| compound | space group | method | cell volume per atom [Å3/atom] |
|---|---|---|---|
| B3Li2N3Se | P321, #150 | r²SCAN | 13 |